Computed values

* paraelectric LiNbO3, +1.5% biaxial strain in the (11-20) plane, other dimensions held: DFT (PBE) strain energy per atom 5.116 meV atom⁻¹, mean biaxial stress (tension positive) 5.078 GPa
* Mo2S6W, 2D sheet, +3.6% biaxial strain in its plane: RPBE+SOC CBM depth below vacuum 4.7 eV